Simulation summary

According to PET-MAD-S 1.6 (machine-learned potential), TiWCSi (R3m) has a volume of 12.9 Å³/atom. According to WC, PdTl₂F₃Br (Amm2) has a hole conductivity effective mass (directional harmonic mean) of 0.867 m0. According to DD-r2SCANH, C₁₄H₂₄N₂NiO₁₅P₄ (C2/c) (at 1 GPa) has a maximum spin magnetic moment on a single atom of 1.802 μ_B. At the r2SCAN+D3(BJ) level, Pt3SSe5 (P31m) (+0.5% uniaxial strain along [11-20]) shows a length of lattice vector a of 6.407 Å, a lattice parameter c of 5.203 Å, a mass per unit volume of 9.058 g/cm3, an average nearest-neighbour interatomic distance of 2.466 Å, a minimum distance from S to its nearest neighbors of 2.413 Å and a longest S–X distance (X = first-shell neighbor) of 2.417 Å. According to PBEsol+SOC, Pt₅CrP (P4/mmm) (spins ferromagnetic) has a density of states N(E) averaged over approximately EF ± 0.4 eV of 0.708 states/eV per atom, a maximum spin magnetic moment on a single atom of 2.950 μ_B and a maximum magnitude of the site-projected orbital moment of 0.175 μ_B. At the PBEsol level, MoTiN₂ (P4/mmm) shows a density of states N(E) averaged over approximately EF ± 0.2 eV of 0.568 states/eV per atom and a ⟨vF⟩ of 5.525 10⁵ m/s. According to MACE-MPA-0 (machine-learned potential), CdZnZr₄C (P1̄) has an enthalpy of formation of -0.39 eV/atom. At the PBEsol level, RhMnZrGe (F4̄3m) shows a lowest optical phonon frequency at Γ (imaginary shown as negative) of 181.8 cm-1.